r2SCAN+rVV10 gives Y4GeSbTe2 [P2/m] an absorption cross section per unit volume of a small sphere in water from 400 to 700 nm of 13 μm²/μm³ and an absorption cross section per unit volume of a small sphere in water from 700 to 1350 nm of 4.7 μm²/μm³.
DFT (r2SCAN) gives Sc3Mg3Pd2Au [P-62m] a N(E_F) including spin-orbit coupling of 0.81 per eV per atom.
r2SCAN shifted to the HSE06 gap predicts that HoCuW2O8 [#13] (remark: 4f levels left out) has a computed blueshift of the absorption onset from the bandgap of 0.21 eV, a direct absorption onset at α = 10 μm⁻¹ of 2.45 eV, an optical absorption coefficient for vertical transitions at a wavelength of 589 nm of 0.00 per μm and a photovoltaic efficiency limit of a 0.5 μm film from direct optical transitions of 14.8 %.
hybrid DFT (HSE06) predicts that praseodymium aluminate [#221] (remark: 4f levels left out) has a computed direct band gap of 4.76 eV.
DFT (r2SCAN) gives La3Ru2Pd [#123] a resistivity–mean free path product along the worst axis of 62.1 ×10⁻¹⁶ Ω m².
r2SCAN+rVV10 gives C19H15N3OS [#4] an average electron effective mass of 11.00 m_e.
DFT (r2SCAN) predicts that SrGa2Al2 [P4/nmm] has an average volume per atom of 21.2 Å^3/atom.
r2SCAN+rVV10 gives CsNaPb2Cl6 [#146] an energy separation between the two highest valence bands of 1.35 eV.